wurtzite Al0.67Sc0.33N(0001) sandwiched between short-circuited B-terminated TiB2(0001) electrodes (t = 8 cation layers, ordered zigzag chains of minority cations, TiB2 (AlB2 type) strained to film, monodomain, abrupt interfaces) was studied in r2SCAN+rVV10 (remark: not checked against measurements; the electrode is strained by up to 6.8%; an electrode reconstructed), where its zero-field OOP polarization of the mid-film geometry (layered-hexagonal ref.) equals 114.4 μC cm⁻², its electric displacement field (D) at the film midplane equals 118.6 μC cm⁻² and its out-of-plane strain at the film center relative to bulk with the same in-plane lattice parameters equals 1.0 %.
Within r2SCAN+rVV10, a short-circuited HfN(111)/Al0.67Sc0.33N(0001)/HfN(111) capacitor with a wurtzite film and Hf-terminated electrodes (thickness = 8 cation planes, lower-concentration cation in ordered zigzag chains, misfit strain applied to the rock-salt HfN electrodes, abrupt interfaces and a single domain assumed) (remark: not checked against measurements; a band edge is near the Fermi level in r2SCAN+rVV10, so carriers may spill into the film) is found to have a zero-field OOP polarization of the mid-film geometry (layered-hexagonal ref.) of 103.6 μC cm⁻² and an electric displacement field (D) at the film midplane of 102.3 μC cm⁻².
Within r2SCAN+rVV10, a shorted capacitor of tetragonal (P4mm) BaTiO3 (001) between SrO-ended SrRuO3(001) electrodes (17 cation planes thick, ending in TiO2, cubic perovskite SrRuO3 strained to fit the film, abrupt single-domain model, with Hf in place of all the outermost cations at its top interface, polarized toward the top interface) (remark: not checked against measurements) is found to have a zero-field polarization along the film normal for the mid-film geometry of 23.3 μC cm⁻², an electric displacement field (D) at the film midplane of 22.2 μC cm⁻², an out-of-plane strain at the film center relative to bulk with the same in-plane lattice parameters of -0.9 % and a mean cation–anion relative polar displacement along the plane normal in the bulk of 0.14 angstrom.
a shorted capacitor of wurtzite Al0.67Sc0.33N (0001) between Zr-ended ZrB2(0001) electrodes (8 cation planes thick, ordered alloy with zigzag chains of the rarer cation, AlB2-type ZrB2 strained to fit the film, abrupt single-domain model) was studied in r2SCAN+rVV10 (remark: not checked against measurements; carriers spilled into the film in r2SCAN+rVV10, so barriers and fields reflect a pinned band edge, not the interface), where its zero-field OOP polarization of the mid-film geometry (layered-hexagonal ref.) equals 114.5 μC cm⁻² and its electric displacement field (D) at the film midplane equals 118.9 μC cm⁻².
a shorted capacitor of polar (Pca21) Hf0.5Zr0.5O2 (001) between Ir(110) electrodes (8 cation planes thick, ordered alloy, fcc Ir strained to fit the film, abrupt single-domain model, polarization counted from cubic fluorite) was studied in r2SCAN+rVV10 (remark: not checked against measurements), where its zero-field surface-normal polarization of the local structure at mid-thickness (cubic fluorite taken as P = 0) equals 58.0 μC cm⁻², its electric displacement field (D) at the film midplane equals 58.3 μC cm⁻², its out-of-plane strain at the film center relative to bulk with the same in-plane lattice parameters equals -0.3 % and its mean cation–anion relative polar displacement along the plane normal in the bulk equals 0.29 angstrom.
Within r2SCAN+rVV10, a short-circuited metal-insulator-metal stack (metal: Mo(111), insulator: wurtzite Al0.86Sc0.14N(0001)) (8-cation-layer monodomain film, minority cations ordered in zigzag chains, sharp interfaces, bcc Mo electrodes strained to the film lattice) (remark: not checked against measurements; the electrode is strained by up to 5.8%) is found to have a zero-field OOP polarization of the mid-film geometry (layered-hexagonal ref.) of 123.7 μC cm⁻², an electric displacement field (D) at the film midplane of 123.1 μC cm⁻² and an out-of-plane strain at the film center relative to bulk with the same in-plane lattice parameters of -0.1 %.
a short-circuited HfN(111)/GaN(0001)/HfN(111) capacitor with a wurtzite film and N-terminated electrodes (8 cation monolayers, single-domain state, abrupt contacts to rs-HfN strained onto the film) was studied in r2SCAN+rVV10 (remark: not checked against measurements; an electrode reconstructed; a band edge is near the Fermi level in r2SCAN+rVV10, so carriers may spill into the film), where its zero-field OOP polarization of the mid-film geometry (layered-hexagonal ref.) equals 134.8 μC cm⁻².
Within r2SCAN+rVV10, tetragonal-phase (P4mm) PbTiO3(001) with SrO-terminated SrRuO3(001) top and bottom contacts shorted together (17 cation planes thick, ending in TiO2, cubic perovskite SrRuO3 strained to fit the film, abrupt single-domain model, with Zr in place of all the outermost cations at its top interface, polarized toward the top interface) (remark: not checked against measurements; a band edge is near the Fermi level in r2SCAN+rVV10, so carriers may spill into the film) is found to have a zero-field polarization along the film normal for the mid-film geometry of 63.1 μC cm⁻².